Simulation summary

formula; functional; phonon cutoff frequency [1/cm]; average phonon wavenumber [1/cm]; Debye temperature from the mean lattice vibrational frequency [K]; widest phononic band gap [1/cm]; energy of zero-point lattice vibrations [meV atom⁻¹]; gravimetric heat capacity at constant volume (298 K) [J/(g K)]; measured
GGG (gadolinium gallium garnet); r2SCAN meta-GGA; 735; 353; 678; 16; 65.7; 0.379; Debye temperature 515 K (garnet, from elastic constants)